First-principles data

At the PET-OMat-S (machine-learned potential) level, Mg3In2N4 (C2/c) shows a volume of 14 Å³/atom.